Simulation summary

## Ge2AsP, two-dimensional crystal
r2SCAN meta-GGA results
E_vac − E_VBM: 5.71 eV

## TiNbSi4(110) surface (#22), film 8.3 angstroms in thickness
DFT (PBE) results
work function Φ: 4.20 eV

## ilmenite cadmium metastannate(11-20) surface, film 5.5 angstroms in thickness
r2SCAN+D3(BJ) results
remark: doubtful: it includes the strain energy of another functional's geometry
γ_surf: 1.40 J/m2

## tantalum digermanide (#153), neutral C_i, 27-atom supercell
rev-vdW-DF2 results
density of states N(E) averaged over approximately E_F ± 0.4 eV: 0.321 states/eV per atom

## Sc2TaNbO8(010) surface (#65), film 6.9 angstroms in thickness
DFT (PBE) results
nearest-neighbor distance averaged over all atoms: 1.972 Å
distance between the top and bottom atomic planes of the slab: 6.229 Å
minimum distance between any two atoms: 1.888 Å

## GaAl3N4 (#8)
DFT (PBE) results
atomic volume: 10.9 A^3/atom

## HfZr2TiO8 (#82), La_Zr (4-fold site), sublattice concentration 1/8
DFT (PBEsol) results
lattice parameter along the a axis: 5.056 Å
cell length c: 10.42 Å
mean distance between the dopant and its 4 nearest neighbours: 2.343 Å
lattice volume change on a per-atom basis: 2.438 %

## L12 Pd3Pt (Pm-3m)
DFT (PBEsol) results
density of states N(E) averaged over approximately E_F ± 0.4 eV: 1.577 states/eV per atom

## ε-FeSi-type nickel monosilicide(001) surface, film 4.5 angstroms in thickness
PET-OMat-S (machine-learned potential) results
γ_surf: 0.93 J/m2

## HfZr2CN2 (#71)
r2SCAN+rVV10 results
density of states N(E) averaged over approximately E_F ± 0.2 eV: 0.256 states/eV per atom

## Bh CoPt(11-20) surface (#187), film 8.0 angstroms in thickness
DFT (PBEsol) results
γ_surf: 2.49 J/m2

## α-cristobalite germanium oxide(001) surface, film 9.0 angstroms in thickness
DFT (PBE) results
CBM depth below vacuum: 5.81 eV

## Ga4PN3 (#215)
PET-OMat-S (machine-learned potential) results
enthalpy of mixing ΔH_mix from the F-43m end members GaN and GaP: 197.7 meV per atom

## fcc nickel monohydride
DFT (PBE) results
average electron speed at the Fermi level: 4.073 10⁵ m/s

## Zr2NbCN2 (#44)
SevenNet-l3i5 (machine-learned potential) results
G_H: 122.4 GPa
Young's modulus (Voigt–Reuss–Hill average): 313.3 GPa
Poisson's ratio from the Hill-averaged bulk and shear moduli: 0.280
longitudinal sound speed in the polycrystalline material: 7.460 km/s
transverse wave speed c_T in a polycrystalline solid: 4.121 km/s
Debye temperature from elastic constants: 595.3 K

## hafnium titanate (#11), N_O (site 1 of 4), sublattice concentration 1/16
r2SCAN meta-GGA results
theoretical largest energy gap near the Fermi level: 2.191 eV
theoretical occupied-unoccupied gap: 1.294 eV
observed: HfTiO4 (orthorhombic, Pbcn): optical gap 3.42 eV (film, annealed, indirect allowed transition, XPS Hf:Ti 0.38:0.62, optical absorption)